Simulation summary

BaSrSbVO6 in Pm, monoclinic / GGA-PBE / near-Fermi-level density of states (DOS, window half-width ≈ 0.4 eV): 0.163 states/eV per atom / spin polarization near EF: 65.49 % / largest atomic spin magnetic moment: 0.615 μ_B
aluminium selenide in Cc, monoclinic, Sb_Se center (site 1 of 3), doped with 16.7% antimony / GGA-PBEsol / cell length a: 11.94 Å / cell parameter along the b axis: 6.803 Å / unit-cell parameter c: 7.083 Å / average of the 2 shortest interatomic distances from the doping site: 2.591 Å / relative change in volume per atom: 2.055 %
Hf2ZrTiN4Br4 in Fmm2, orthorhombic / PBE+D3(BJ) (remark: doubtful) / electron effective mass m*: 0.50 m₀
Zr5Bi3As in P6_3/mcm, hexagonal / DFT-LDA / near-Fermi-level density of states (DOS, window half-width ≈ 0.4 eV): 0.617 states/eV per atom
FePt2Ni4 in R-3m, rhombohedral / SevenNet-l3i5 (machine-learned potential) / Hill shear modulus: 67.17 GPa / Young's modulus (Voigt–Reuss–Hill average): 184.8 GPa / C11: 372.4 GPa / C12: 210.8 GPa / C13: 173.2 GPa / C33: 377.1 GPa
VW2Si6 in Immm, (010) surface, 7.8 Å film / PET-OMat-S (machine-learned potential) / surface formation energy: 2.25 J m-2
Mo4Ag in Fmmm, (010) surface, 6.6 Å film / GGA-PBE / surface formation energy: 2.21 J m-2
InGaSe2 in Pm, monoclinic / PBE+D3(BJ) / average spacing between adjacent layers: 8.149 Å